Mg2Mn2Al4Mo3O16 (No. 186) by HSE06 hybrid DFT => energy of formation -2.52 eV/atom
MoO3 (No. 57), wavelength: 193 by HSE06 with independent particles, at long wavelengths => long-wave refractive index by independent particles on HSE06's bands 2.28, long-wave birefringence by independent particles on HSE06's bands 0.212; vs experiment: MoO3 (Pnma): refractive index = 2.3